Simulation summary

As2SnZn (Amm2, #38)
functional: mBEEF
remark: doubtful: it includes the strain energy of another functional's geometry
energy relative to the I-42d order: 50.55 meV/atom

Ga2SeSi (Pmm2, #25)
functional: MACE-MPA-0 (machine-learned potential)
energy relative to the I-42d order: -2.708 meV/atom

AgAlS2 (P-4m2, #115)
functional: LDA
remark: doubtful: it includes the strain energy of another functional's geometry
energy relative to the I-42d order: 32.10 meV/atom

BiGaHf2Pt2 (Cm, #8)
functional: GGA-PBEsol
energy relative to the I-42d order: -5.706 meV/atom

As2GeZn (Pmm2, #25)
functional: HSE
remark: doubtful: it includes the strain energy of another functional's geometry
energy relative to the I-42d order: 30.74 meV/atom

AgAlTe2 (Cm)
functional: HSE
remark: doubtful: it includes the strain energy of another functional's geometry
energy relative to the I-42d order: 133.1 meV/atom

In2SSn (Pmm2, #25)
functional: r²SCAN
energy relative to the I-42d order: 49.68 meV/atom

AlCuTe2 (Pmn2_1, #31)
functional: WC
remark: doubtful: it includes the strain energy of another functional's geometry
energy relative to the I-42d order: 60.10 meV/atom